r²SCAN predicts that orthorhombic La3Y (Cmmm, no. 65) has a 5d-projected local density of states at the Fermi level per eV per lanthanum atom of 1.25, a 4f-projected local density of states at the Fermi level per eV per lanthanum atom of 0.15 and a 4d-projected local density of states at the Fermi level per eV per yttrium atom of 1.31.
r²SCAN gives rhombohedral HfNb2Ti4 (R-3m, no. 166) an unsigned on-site spin magnetic moment (Nb, w/ SOC) of 0.29 μ_B.